DFT results

When an O atom (bonded to 2 In and 1 Ga at 1.91 to 2.06 Å) in amorphous InGaZnO4 of low density (5.53 g/cm³) (defect-free, quenched sample 2) is calculated with r2SCAN (remark: such values missed their lab check; a learned potential made the glass), the nuclear quadrupole coupling constant C_Q of ¹⁷O is 5.40 MHz and the electric-field-gradient (EFG) asymmetry η is 0.35.